DFT results

trigonal CdB21N21 (space group #143)
functional: r²SCAN+D4
volume: 12 Å³ per atom